Computed values

1. CaMg4NbO6 (space group C2/m): r²SCAN volume 10.5 Å3/atom